Simulation summary

PBEsol gives the (11-20) surface plane of Zr<sub>2</sub>NiP<sub>2</sub> (P6<sub>3</sub>/mmc) (5.6 Å thick film) a work function of 4.11 eV.
optPBE-vdW predicts that the (10-10) surface plane of hexagonal Laves phase MgIr<sub>2</sub> (13.4 Å thick film) has a work function of 4.40 eV.